| Compound | Space group | Theory | Net magnetic moment [μB per atom] |
|---|---|---|---|
| SrPdIn | Pnma | r2SCAN meta-GGA | 0.0 |
| monoclinic KSeO₂Cl | P2₁/m | r2SCAN+rVV10 | 0.0 |
| monoclinic Sr₃As₁₂P₂ | P2₁/c | r2SCAN+rVV10 | 0.0 |
| ThCr2Si2-type BaZn₂P₂ | - | r2SCAN+rVV10 | 0.0 |
| rhombohedral thallium scandium selenide (TlScSe₂) | R3̄m | r2SCAN+rVV10 | 0.0 |
| trigonal Pb₃Sb₂Se₅Br₂ | P3̄m1 | HSE06+D3 | 0.0 |
| hexagonal intermetallic Cs₃AgPb₉ | P6̄2m | r2SCAN meta-GGA | 0.0 |
| CaMgSb | I4/mmm | r2SCAN+rVV10 | 0.0 |
| monoclinic strontium azide | C2/m | r2SCAN+rVV10 | 0.0 |
| tetragonal Mg₆SbAsN₂ | P4/mmm | HSE06 hybrid DFT | 0.0 |
| tetragonal sodium molybdenum oxide (Na₄MoO₅) | I4 | r2SCAN meta-GGA | 0.0 |
| SrPbBi | P63/mmc | r2SCAN meta-GGA | 0.0 |